Crystal  Symmetry  Theory  Computed surface electronic gap from a semilocal exchange-correlation functional [eV]
InLaS2  R-3m  a search for surface states (r²SCAN)  1.77